Calculated properties

Crystal & Symmetry & Theory & Monolayer strain on release from the crystal [%] & Interlayer d-spacing of the bulk [angstrom] & Closest atomic contact between neighboring layers [angstrom] \\
\hline
TiNbS4 & C2/m & r²SCAN+rVV10 & 0.0 & 5.84 & 3.45 \\
AlGaBa$_2$ & R3m, #160 & r²SCAN+rVV10 & 0.4 & 9.19 & 5.07 \\
SrB$_2$H$_6$ & R3m, #160 & r²SCAN+rVV10 & -0.2 & 5.12 & 2.70 \\
CuAsBr & R$\bar{3}$m, #166 & r²SCAN+rVV10 & -0.4 & 11.06 & 3.82 \\
NbTiSe$_4$ & P2/m, #10 & r²SCAN+rVV10 & 0.0 & 6.18 & 3.63 \\
TiTeS & P3m1, #156 & r²SCAN+rVV10 & 0.2 & 6.31 & 3.83 \\
InSb$_2$Se & R3m, #160 & r²SCAN+rVV10 & -1.3 & 7.86 & 3.52 \\
BaZn & P63/mmc & r²SCAN+rVV10 & 0.2 & 8.31 & 4.95 \\
Ni5AlTe2 & I4/mmm & r²SCAN+rVV10 & -1.1 & 9.77 & 3.97 \\
Sr2PdZn & R3m & r²SCAN+rVV10 & 0.6 & 7.80 & 4.52 \\
LaIBrF & R3m, #160 & r²SCAN+rVV10 & 0.0 & 7.43 & 4.07 \\
Zr$_2$Y$_3$N$_4$ & P$\bar{3}$m1, #164 & r²SCAN+rVV10 & -0.3 & 13.97 & 3.73 \\
Ti$_2$CTe$_2$ & P$\bar{3}$m1, #164 & r²SCAN+rVV10 & 0.0 & 9.97 & 4.12 \\
AuBa$_2$ & P$\bar{3}$m1, #164 & r²SCAN+rVV10 & 0.9 & 7.61 & 4.90 \\
TaZrS$_4$ & P2/m, #10 & r²SCAN+rVV10 & 0.0 & 5.90 & 3.49 \\
Bi$_3$Te$_4$ & R$\bar{3}$m, #166 & r²SCAN+rVV10 & -0.9 & 13.22 & 3.75 \\
Ga$_2$Fe$_2$S$_5$ & P6$_3$/mmc, #194 & r²SCAN+rVV10 & 0.0 & 14.78 & 3.80 \\
PdBa$_4$ & I4/mmm, #139 & r²SCAN+rVV10 & -4.1 & 6.54 & 4.52 \\
Bi2Se & P-3m1 & r²SCAN+rVV10 & -1.5 & 24.13 & 3.57 \\
Ba8Rh3Au & R-3m & r²SCAN+rVV10 & -0.4 & 7.08 & 4.57 \\